DFT results

r2SCAN-D4//ωB97X-D3(BJ) run on pre-reaction complex for the gas-phase abstraction reaction InCl3 + SiCl3 → InCl2 + SiCl4, multiplicity = 2 (remark: not checked against measurements) finished: ΔH_298 with respect to the isolated reactants = -34.0 kJ mol⁻¹
ωB97M-V//ωB97X-D3(BJ) run on product complex of the gas-phase protolysis Pt(acac)2 + HCl → Pt(acac)Cl + Hacac, singlet; Hacac: acetylacetone (enol), acac: acetylacetonate (remark: not checked against measurements) finished: ΔH_298 with respect to the isolated reactants = -57.3 kJ mol⁻¹
r2SCAN-D4//ωB97X-D3(BJ) run on pre-reactive complex in the gas-phase reaction of AlCl3 with (CH3)2NNH2 forming Al(CH3N(CH3)NH)Cl2 and HCl, multiplicity = 1 (remark: not checked against measurements) finished: ΔH_298 with respect to the isolated reactants = -179.4 kJ mol⁻¹
PBE0-D3(BJ)//ωB97X-D3(BJ) run on the product complex of the gas-phase silylation Rh(CH2CHCH2)(CO)2 + SiH4 → Rh(SiH3)(CO)2 + CH3CHCH2, singlet (remark: not checked against measurements) finished: ΔH_298 with respect to the isolated reactants = -50.2 kJ mol⁻¹
PW6B95-D3(BJ)//ωB97X-D3(BJ) run on reactant complex of the gas-phase oxygen transfer Rh(acac)(CO) + N2O → RhO(acac)(CO) + N2, singlet; acac: acetylacetonate (remark: not checked against measurements) finished: ΔH_298 with respect to the isolated reactants = -93.4 kJ mol⁻¹
PBE0-D3(BJ)//ωB97X-D3(BJ) run on intermediate species in the vapor-phase ligand exchange of IrCl3 with Al(CH3)3 producing Ir(CH3)Cl2 and Al(CH3)2Cl, triplet, with both the old and the new bonds, off the path (remark: not checked against measurements; strong spin-orbit coupling is left out) finished: ΔH_298 with respect to the isolated reactants = -179.8 kJ mol⁻¹
PBE0-D3(BJ)//ωB97X-D3(BJ) run on intermediate species in the vapor-phase reaction between PtCl2(CO)2 and SiH4 that yields Pt(SiH3)Cl(CO)2 and HCl, singlet spin state, its reacting bonds limited to the old platinum–chlorine and the new platinum–silicon (remark: not checked against measurements) finished: ΔH_298 with respect to the isolated reactants = 43.9 kJ mol⁻¹
r2SCAN-D4//ωB97X-D3(BJ) run on reactant complex (RC) for the ligand-exchange reaction NbBr5 + Al(C2H5)3 → Nb(C2H5)Br4 + Al(C2H5)2Br in the gas phase, multiplicity = 1 (remark: not checked against measurements) finished: ΔH_298 with respect to the isolated reactants = -34.0 kJ mol⁻¹